[PW91] MoP (P-6m2): electronic density of states near the Fermi level (within about 0.2 eV) = 0.384 states/eV per atom, Fermi velocity averaged over the Fermi surface = 6.270 10⁵ m/s
[DFT (PBEsol)] (100) NbNi3 surface (No. 59), 4.2 Å film: surface energy = 2.47 J/m^2
[DFT (r2SCAN)] titanium orthosilicate (No. 12), neutral vacancy on the Ti sublattice, 36-atom cell, from the pure elements: formation energy = 13.11 eV
[r2SCAN+D3(BJ)] α-Bi2SeO5 (Aem2), neutral Bi vacancy (site 2 of 3), 32-atom cell, from the pure elements: formation energy = 6.56 eV
[AM05] Ti2TaAlC2 (No. 186): electronic density of states near the Fermi level (within about 0.4 eV) = 0.323 states/eV per atom
[DFT (PBE)] (010) Fe3CoPtNi surface (No. 38), 5.6 Å film: electronic density of states near the Fermi level (within about 0.2 eV) = 1.111 states/eV per atom, spin polarization ratio near the Fermi energy = -69.82 %, maximum local spin moment = 3.040 μ_B
[DFT (r2SCAN)] VNbC2 (P-6m2), (11-20) surface, 4.5 Å film: electronic density of states near the Fermi level (within about 0.2 eV) = 0.684 states/eV per atom
[PET-OMat-S (machine-learned potential)] (11-20) Hg2SeTe surface (No. 156), 9.1 Å film: surface energy = 0.06 J/m^2
[DFT (PBE)] B2AlN3 (I-4m2), (100) surface, 8.2 Å film: calculated lowest direct band-gap energy E_dir = 1.547 eV
[PBE+D3(BJ)] In2GaP3 (No. 44) (remark: doubtful: it includes the strain energy of another functional's geometry): enthalpy of formation = -0.23 eV per atom
[PET-MAD-S 1.6 (machine-learned potential)] Ti3C2F (No. 115): enthalpy of formation = -1.07 eV per atom
[PET-OMat-S (machine-learned potential)] Hf3ZrMn8 (P3m1): Hill shear modulus = 39.91 GPa, Hill Young's modulus EH = 110.1 GPa, maximum zone-centre phonon frequency ω_max of the modelled cell = 295.8 1/cm, excess enthalpy over a mechanical mixture of P63/mmc ZrMn2 and P63/mmc HfMn2 = 0.655 meV atom⁻¹, Poisson's ratio (Hill) = 0.379, polycrystalline P-wave velocity = 4.428 km/s
[PET-OMat-S (machine-learned potential)] Pt3Pd3Si2Ge (P-6): B0 = 182 GPa
[DFT (PBE)] NiSbSe4 (No. 10), neutral Sb self-interstitial, 24-atom cell, from the pure elements (remark: doubtful: it includes the strain energy of another functional's geometry): formation energy = 1.96 eV
[DFT (PBEsol)] (010) HZO surface (No. 7), 15.9 Å film (remark: doubtful: it includes the strain energy of another functional's geometry): surface energy = 1.61 J/m^2
[PW91] Na3SbSeS3 (No. 160), Sn at the Sb position, 1 in 4 (remark: doubtful: it includes the strain energy of another functional's geometry): substitution energy = 0.03 eV